First-principles data

## cubic diamond (carbon), point defect Be_C, [defect] = 1×10²⁰ cm⁻³, q = -2, ignoring scattering from mobile carriers
r2SCAN + T-matrix and Boltzmann transport results
remark: this method missed its lab check on dopants that give free carriers
reduction of the lattice thermal conductivity at 300 K: 43 %
added thermal resistivity at 300 K: 0.32 m K/kW

## 4H-silicon carbide in P6_3mc, point defect In_C, hexagonal C position in the 4H lattice, charge q = +2, 3 unpaired e⁻, free-carrier scattering omitted, defects at 1E20/cm3, directional avg.
r2SCAN + T-matrix and Boltzmann transport results
remark: this method missed its lab check on dopants that give free carriers; the defect's scattering is probably a little low; leaves out scattering by the defect's spin or reorientation
reduction of the lattice thermal conductivity at 300 K: 67 %
added thermal resistivity at 300 K: 4.6 m K/kW

## aluminum arsenide (AlAs), point defect P_Al, uncharged defects, concentration 1×10^20 cm^-3
HSE06 (partly with r2SCAN force constants) + T-matrix and Boltzmann transport results
remark: the same calculation in r2SCAN missed its lab check; from a small supercell, whose images affect the defect strongly; the force constants are rough
reduction of the lattice thermal conductivity at 300 K: 75 %
added thermal resistivity at 300 K: 30 m K/kW

## c-indium oxide, point defect Mg_In, In(C2) site, q = +1, without phonon-carrier scattering, n_def = 1e20 cm⁻³
r2SCAN + T-matrix and Boltzmann transport results
remark: this method missed its lab check on dopants that give free carriers; the defect's scattering is probably a little low
reduction of the lattice thermal conductivity at 300 K: 15 %
added thermal resistivity at 300 K: 13 m K/kW

## zinc-blende AlP in F-43m, Be on Al's site, charge -1, no free-carrier scattering, 1e20 defects/cm³
PBEsol (partly with r2SCAN force constants) + T-matrix and Boltzmann transport results
remark: the same calculation in r2SCAN missed its lab check on dopants that give free carriers; the defect's scattering is probably a little low
reduction of the lattice thermal conductivity at 300 K: 17 %
added thermal resistivity at 300 K: 2.5 m K/kW

## β-gallium oxide, point defect Cr_Ga, neutral defect with 3 unpaired electrons on the octahedrally coordinated Ga site, at 1×10²⁰ cm⁻³, orientation-averaged
HSE06 (partly with r2SCAN force constants) + T-matrix and Boltzmann transport results
remark: the same calculation in r2SCAN missed its lab check; leaves out scattering by the defect's spin or reorientation; probably a little high, from the phonon mesh
reduction of the lattice thermal conductivity at 300 K: 2.3 %
added thermal resistivity at 300 K: 1.5 m K/kW

## silicon (Si), point defect Nb_Si, 1 × 10^20 defects per cm^3, each with charge -1 and 2 unpaired electrons, no phonon scattering by free carriers
HSE06 (partly with r2SCAN force constants) + T-matrix and Boltzmann transport results
remark: the same calculation in r2SCAN missed its lab check on dopants that give free carriers; leaves out scattering by the defect's spin or reorientation; from a small supercell, whose images affect the defect strongly
reduction of the lattice thermal conductivity at 300 K: 59 %
added thermal resistivity at 300 K: 8.4 m K/kW

## magnesium oxide (MgO), point defect K_Mg, [defect] = 1×10²⁰ cm⁻³, q = -1, ignoring scattering from mobile carriers
HSE06 (partly with r2SCAN force constants) + T-matrix and Boltzmann transport results
remark: the same calculation in r2SCAN missed its lab check on dopants that give free carriers; the defect's scattering is probably a little low
reduction of the lattice thermal conductivity at 300 K: 21 %
added thermal resistivity at 300 K: 4.7 m K/kW